Simulation summary

An Y substitutional on Hf paired with a Lu substitutional on Hf in m-HfO$_2$ (charge -1, spin 1/2, about C1 symmetry, nucleus: O with 1 Hf at 2.10 Å, 1 Lu at 2.24 Å and 1 Y at 2.34 Å, with the most spin) was studied in PBEsol on HSE06 geometries (remark: this charge is never the stable one), where its ¹⁷O A$_{iso}$ equals -18.9 MHz, its electron–nuclear dipolar coupling constant T for ¹⁷O (A∥ = A$_{iso}$ + 2T) equals -76.3 MHz, its ¹⁷O nuclear quadrupole coupling e²Qq/h equals -8.94 MHz and its net spin within the atom's Voronoi cell equals 0.524 electrons.